Q: What does PBEsol+SOC give for La3FeO in Pm-3m?
A: The N(E) within ~0.4 eV of E_F is 1.320 states/eV per atom, the maximum site-projected spin moment is 2.913 μB and the largest absolute orbital contribution to an atom's magnetic moment is 0.104 μB.